First-principles data

amorphous Ga-Zn oxide (Ga:Zn = 5:1), Ga atom (bonded to 4 O at 1.81 to 1.88 Å) (the 4th highest in coupling of 4 such), defect-free, quenched sample 6 | LAK on r2SCAN geometries (remark: such values missed their lab check; a learned potential made the glass) | quadrupole coupling C_Q of ⁷¹Ga: -12.4 MHz
amorphous In-Ga oxide (In:Ga = 1:2), Ga atom (bonded to 4 O; 3.61 Å from the defect) at interstitial H (charge -1; as H on metal; nearest metals Ga at 1.8 Å, In at 2.0 Å, In at 2.1 Å, Ga at 3.0 Å and Ga at 3.6 Å) | r2SCAN meta-GGA (remark: such values missed their lab check; a learned potential made the glass; usually not the lowest form at this charge) | quadrupole coupling C_Q of ⁷¹Ga: -15.9 MHz | field-gradient asymmetry η: 0.44
a-In-Ga-O (cation ratio In:Ga = 1:5), Ga atom (neighbours O at 1.81, 1.83, 1.84 and 1.86 Å; nearest metal Ga at 3.01 Å; 2.16 Å from the defect) at interstitial H (charge +1; as a hydroxyl; nearest metals Ga at 2.2 Å, Ga at 2.5 Å, In at 2.6 Å, Ga at 2.8 Å and Ga at 3.0 Å) | r2SCAN meta-GGA (remark: such values missed their lab check; a learned potential made the glass) | quadrupole coupling C_Q of ⁷¹Ga: -12.8 MHz | field-gradient asymmetry η: 0.74
a-Ga-Zn-O (cation ratio Ga:Zn = 2:1), Ga atom (bonded to 4 O at 1.83 to 1.89 Å) (the lower in coupling of 2 such), defect-free quenched configuration #3 | LAK on r2SCAN geometries (remark: such values missed their lab check; a learned potential made the glass; the sign means little, as η is near 1) | quadrupole coupling C_Q of ⁷¹Ga: -12.9 MHz
a-InGaZnO (In:Ga:Zn = 1:4:1), Ga atom (bonded to 4 O at 1.82 to 1.88 Å) (the 3rd highest in coupling of 3 such), defect-free quenched configuration #3 | LAK on r2SCAN geometries (remark: such values missed their lab check; a learned potential made the glass) | quadrupole coupling C_Q of ⁷¹Ga: 11.8 MHz
amorphous In-Ga oxide (In:Ga = 1:1), Ga atom (with a share of the trapped electrons; neighbours O at 1.89, 1.89, 2.02 and 2.16 Å; nearest metal In at 2.72 Å; 1.71 Å from the defect) at an O vacancy holding one H (charge -1; as H on metal; the missing O was bonded to 1 In and 3 Ga; nearest metals In at 1.5 Å, Ga at 1.7 Å, Ga at 2.1 Å, Ga at 2.7 Å and Ga at 3.0 Å) | HSE06 on r2SCAN geometries (remark: such values missed their lab check; a learned potential made the glass; metals trap two of the electrons, and in HSE06 such forms are almost never as stable as charge +1; includes a lasting rearrangement of the glass) | quadrupole coupling C_Q of ⁷¹Ga: -18.3 MHz | field-gradient asymmetry η: 0.70
a-InGaZnO (In:Ga:Zn = 1:3:6), Ga atom (bonded to 4 O at 1.84 to 1.89 Å), defect-free quenched configuration #7 | r2SCAN with semicore states (remark: such values missed their lab check; a learned potential made the glass) | quadrupole coupling C_Q of ⁷¹Ga: 18.5 MHz
amorphous In-Ga-Zn oxide (In:Ga:Zn = 2:3:1), Ga atom (bonded to 4 O; 3.48 Å from the defect) at an O vacancy holding two H (charge 0; as two H on metals; the missing O was bonded to 2 In and 2 Ga; nearest metals Ga at 2.2 Å, In at 2.3 Å, In at 2.4 Å, Ga at 2.5 Å and In at 3.4 Å) | HSE06 on r2SCAN geometries (remark: such values missed their lab check; a learned potential made the glass) | quadrupole coupling C_Q of ⁷¹Ga: -8.2 MHz
amorphous InGaZnO4 (cooled at 270 K/ps), Ga atom (bonded to 4 O; 2.97 Å from the defect) at interstitial H (charge -1; as a hydroxyl; nearest metals Zn at 2.3 Å, Zn at 2.4 Å, In at 3.0 Å, Ga at 3.0 Å and In at 3.0 Å) | LAK on r2SCAN geometries (remark: such values missed their lab check; a learned potential made the glass; metals trap two of the electrons, and in HSE06 such forms are almost never as stable as charge +1) | quadrupole coupling C_Q of ⁷¹Ga: 15.5 MHz
a-InGaZnO (In:Ga:Zn = 3:2:1), Ga atom (bonded to 4 O; 1.73 Å from the defect) at an O vacancy (charge +2; the missing O was bonded to 1 In and 2 Ga; nearest metals Ga at 1.7 Å, In at 2.3 Å, Ga at 2.9 Å, Ga at 3.0 Å and In at 3.5 Å) | HSE06 on r2SCAN geometries (remark: such values missed their lab check; a learned potential made the glass) | quadrupole coupling C_Q of ⁷¹Ga: -9.1 MHz
a-Ga-Zn-O (cation ratio Ga:Zn = 1:2), Ga atom (bonded to 4 O; 3.66 Å from the defect) (the lower in coupling of 2 such) at interstitial H (charge -1; as H on metal; nearest metals Ga at 1.6 Å, Ga at 2.4 Å, Zn at 3.0 Å, Zn at 3.2 Å and Zn at 3.3 Å) | HSE06 on r2SCAN geometries (remark: such values missed their lab check; a learned potential made the glass; usually not the lowest form at this charge; includes a lasting rearrangement of the glass) | quadrupole coupling C_Q of ⁷¹Ga: -7.3 MHz
a-InGaZnO (In:Ga:Zn = 1:3:2), Ga atom (bonded to 4 O; 3.96 Å from the defect) at interstitial H (charge +1; as a hydroxyl; nearest metals Zn at 2.3 Å, Ga at 2.3 Å, Zn at 2.8 Å, Ga at 2.9 Å and Ga at 3.0 Å) | HSE06 on r2SCAN geometries (remark: such values missed their lab check; a learned potential made the glass; includes a lasting rearrangement of the glass) | quadrupole coupling C_Q of ⁷¹Ga: 12.4 MHz
amorphous In-Ga-Zn oxide (In:Ga:Zn = 2:1:2), Ga atom (bonded to 4 O; 3.59 Å from the defect) at interstitial H (charge -1; as a hydroxyl; nearest metals In at 2.7 Å, Zn at 2.7 Å, Zn at 2.7 Å, Ga at 2.9 Å and Zn at 3.0 Å) | r2SCAN meta-GGA (remark: such values missed their lab check; a learned potential made the glass; metals trap two of the electrons, and in HSE06 such forms are almost never as stable as charge +1; includes a lasting rearrangement of the glass) | quadrupole coupling C_Q of ⁷¹Ga: 9.6 MHz | field-gradient asymmetry η: 0.49
amorphous In-Ga-Zn oxide (In:Ga:Zn = 1:2:1), Ga atom (bonded to 5 O; 2.63 Å from the defect) at interstitial H (charge -1; as H on metal; nearest metals Zn at 1.6 Å, Ga at 1.8 Å, Ga at 2.6 Å, Ga at 3.2 Å and In at 3.2 Å) | HSE06 on r2SCAN geometries (remark: such values missed their lab check; a learned potential made the glass; usually not the lowest form at this charge; includes a lasting rearrangement of the glass) | quadrupole coupling C_Q of ⁷¹Ga: -17.9 MHz
a-Ga-Zn-O (cation ratio Ga:Zn = 1:1), Ga atom (bonded to 4 O; to 5 O without the defect; 3.81 Å from the defect) at an O vacancy (charge 0; the missing O was bonded to 4 Zn; nearest metals Zn at 1.8 Å, Zn at 1.8 Å, Zn at 1.9 Å, Zn at 3.0 Å and Ga at 3.3 Å) | r2SCAN meta-GGA (remark: such values missed their lab check; a learned potential made the glass) | quadrupole coupling C_Q of ⁷¹Ga: 17.1 MHz | field-gradient asymmetry η: 0.33
amorphous Ga2O3, Ga atom (bonded to 5 O; 2.87 Å from the defect) at interstitial H (charge -1; as H on metal; nearest metals Ga at 1.7 Å, Ga at 1.8 Å, Ga at 2.6 Å, Ga at 2.9 Å and Ga at 3.2 Å) | r2SCAN meta-GGA (remark: such values missed their lab check; a learned potential made the glass; usually not the lowest form at this charge) | quadrupole coupling C_Q of ⁷¹Ga: 7.8 MHz | field-gradient asymmetry η: 0.69
amorphous Ga-Zn oxide (Ga:Zn = 1:5), Ga atom (bonded to 5 O; 2.75 Å from the defect) at an O vacancy holding two H (charge +2; as one H on metal and a hydroxyl; the missing O was bonded to 4 Zn; nearest metals Zn at 1.9 Å, Zn at 2.0 Å, Zn at 2.4 Å, Zn at 2.7 Å and Zn at 3.5 Å) | LAK on r2SCAN geometries (remark: such values missed their lab check; a learned potential made the glass) | quadrupole coupling C_Q of ⁷¹Ga: 14.9 MHz
a-In-Ga-O (cation ratio In:Ga = 3:1), Ga atom (bonded to 5 O; to 4 O without the defect; 3.59 Å from the defect) at an O vacancy with one H 3.7 Å away (charge -1; as H on metal; the missing O was bonded to 2 In and 1 Ga; the metals nearest to the vacant site are In at 2.0 Å, In at 2.0 Å, In at 3.4 Å, In at 3.4 Å and In at 3.5 Å) | HSE06 on r2SCAN geometries (remark: such values missed their lab check; a learned potential made the glass; metals trap two of the electrons, and in HSE06 such forms are almost never as stable as charge +1) | quadrupole coupling C_Q of ⁷¹Ga: -5.7 MHz
amorphous In-Ga-Zn oxide (In:Ga:Zn = 3:1:1), Ga atom (bonded to 4 O at 1.82 to 1.98 Å), defect-free, quenched sample 5 | r2SCAN with semicore states (remark: such values missed their lab check; a learned potential made the glass) | quadrupole coupling C_Q of ⁷¹Ga: 28.2 MHz